DFT results

Crystal	Space group	Case	Functional	Result
Ag4Cd2SiGeS8	Pm	+1% biaxial strain in the (001) plane	HSE06	first-shell Si bond distance (max.) 2.146 Å; out-of-plane strain ε⊥ for the (001) orientation -1.074 %
ZrNbSiGe	Pmmm	+1% biaxial strain in the (100) plane	r2SCAN	first-shell Si bond distance (max.) 2.686 Å; out-of-plane strain ε⊥ for the (100) orientation -0.796 %
Ge5Si7C4	Pm, monoclinic	at 10 GPa	r2SCAN	first-shell Si bond distance (max.) 2.325 Å; ΔV/V -7.158 %
SnSi7C2	Cm, monoclinic	-1.6% (001) biaxial strain	r2SCAN	first-shell Si bond distance (max.) 2.533 Å; out-of-plane strain ε⊥ for the (001) orientation 0.923 %
orthorhombic tridymite (SiO2)	C2221	+0.8% biaxial strain in the (010) plane	HSE06	first-shell Si bond distance (max.) 1.609 Å; out-of-plane strain ε⊥ for the (010) orientation -0.238 %
cobalt nickel silicide Co2Ni3Si10	Immm, orthorhombic	-	r2SCAN	first-shell Si bond distance (max.) 2.676 Å
Sc5SiSeS3	Cm, monoclinic	-2.4% (010) biaxial strain	r2SCAN	first-shell Si bond distance (max.) 2.679 Å; out-of-plane strain ε⊥ for the (010) orientation 0.721 %
Ru2Ni6Si3Ge	Pm, monoclinic	-0.5% (100) biaxial strain	r2SCAN	first-shell Si bond distance (max.) 2.557 Å; out-of-plane strain ε⊥ for the (100) orientation 0.648 %
Ti2V2Si2C	Cm	at 12 GPa	r2SCAN	first-shell Si bond distance (max.) 3.024 Å; ΔV/V -6.656 %
SnGe2Si2	Imm2	+3% uniaxial strain along [100]	r2SCAN	first-shell Si bond distance (max.) 2.588 Å; average strain perpendicular to the loading direction -0.628 %
orthorhombic antiperovskite Ca3SiO	Pnma, orthorhombic	-1.5% [100] uniaxial strain	HSE06	first-shell Si bond distance (max.) 3.596 Å; average strain perpendicular to the loading direction 0.253 %
In2Si2O7 (indium disilicate)	C2/m, monoclinic	-0.8% [001] uniaxial strain	HSE06	first-shell Si bond distance (max.) 1.633 Å; average strain perpendicular to the loading direction 0.275 %